r2SCAN ΔSCF on r2SCAN+rVV10 geometries predicts that a Hf atom (in Cl3Hf; bonded to 3 Cl, and to 3 O of the surface) of the adsorbed product of the step O-H* + HfCl4 → O-HfCl3* + HCl on OH-terminated 4H-SiC(0001) (one OH per surface Si atom) (θ = 1.02 nm⁻²) (remark: its lab check passed, but had no case like this; an idealized termination; its calibration, in a metal, may not carry over; the product may have lower forms; less sure for a transition metal in a compound) has a Hf 4f7/2 core-level binding energy (CLBE, from the surface's pre-adsorption vacuum level, aligned to one measured peak) of 21.78 eV.
r2SCAN ΔSCF on r2SCAN+rVV10 geometries predicts that a Hf atom (bonded to 4 Cl, and to 2 O of the surface) of intact adsorbed HfCl4 on bare monoclinic HfO2(-111) (coverage 0.76 per nm²) (remark: its lab check passed, but had no case like this; partly dissociated, with a bond stretched by over 18%; its calibration, in a metal, may not carry over; less sure for a transition metal in a compound) has a Hf 4f7/2 core-level binding energy (CLBE, from the surface's pre-adsorption vacuum level, aligned to one measured peak) of 22.32 eV.
HSE06 ΔSCF on r2SCAN+rVV10 geometries gives a Hf atom (bonded to 4 Br, and to O of the surface) of intact adsorbed HfBr4 on silicon (100) surface (2×1) whose dimers each carry one hydrogen atom and one OH group, with all the groups on the same side of the row (θ = 0.85 nm⁻²) (remark: its lab check passed, but had no case like this; its calibration, in a metal, may not carry over; less sure, as electrons probably drifted into a level that the hole pulls down; less sure for a transition metal in a compound) a Hf 4f7/2 core-level binding energy (CLBE, from the surface's pre-adsorption vacuum level, aligned to one measured peak) of 21.88 eV.
r2SCAN ΔSCF on r2SCAN+rVV10 geometries predicts that a Hf atom (in C6H17HfN2O2; bonded to 2 N and 2 O, and to 2 O of the surface) of the adsorbed product of the step O-Hf(NEtMe)3* + H2O2 → O-Hf(NEtMe)2(OOH)* + HNEtMe (earlier: Hf(NEtMe)4 binds at O-H and loses NEtMe as HNEtMe) on α-cristobalite SiO2(101) with 4.9 single silanols per nm² (coverage 0.61 per nm²) (remark: its lab check passed, but had no case like this; its calibration, in a metal, may not carry over; the product may have lower forms; less sure for a transition metal in a compound) has a Hf 4f7/2 core-level binding energy (CLBE, from the surface's pre-adsorption vacuum level, aligned to one measured peak) of 21.21 eV.